1. NbGaBa₂O₆ in Fm-3m, cubic: MACE-MPA-0+D3(BJ) (machine-learned potential) E_f -2.84 eV atom⁻¹
2. InFe₅Mn₂ in I4/mmm, tetragonal: optB88-vdW (remark: doubtful: it includes the strain energy of another functional's geometry) E_f 0.17 eV atom⁻¹
3. GaCdBi2 in Fm-3m: GGA-PBEsol E_f 0.11 eV atom⁻¹
4. C18H16O2 in P21/c: SevenNet-l3i5+D3(BJ) (machine-learned potential) (remark: doubtful: it relaxed to a cell whose proportions differ from the given one's by over 8%) E_f -0.11 eV atom⁻¹
5. Li₂AuS₂ in I4/mmm, tetragonal: SOGGA (remark: doubtful: it includes the strain energy of another functional's geometry) E_f -0.65 eV atom⁻¹
6. Mg3Zn2Te5 in Cm: PET-OMat-S (machine-learned potential) E_f -0.71 eV atom⁻¹
7. CeHI₂ in P6₃/mmc, hexagonal: rev-vdW-DF2 E_f -1.41 eV atom⁻¹
8. InLuCl₆ in C2/c, monoclinic: r2SCAN+D3(BJ) (remark: doubtful: it includes the strain energy of another functional's geometry) E_f -2.01 eV atom⁻¹
9. C₂₂H₃₂Te₄ in P-1, triclinic: HSE06+D3(BJ) (remark: doubtful: it includes the strain energy of another functional's geometry) E_f -0.02 eV atom⁻¹
10. Nb₂WS₃Se₃ in P3m1, trigonal: LDA (remark: doubtful: it includes the strain energy of another functional's geometry) E_f -0.86 eV atom⁻¹
11. Al₃Co₂Fe₇ in Cm, monoclinic: PET-OMat-S (machine-learned potential) E_f -0.20 eV atom⁻¹
12. Cd₄SSe₂Te in P4/mmm, tetragonal: GGA-PBEsol E_f -0.40 eV atom⁻¹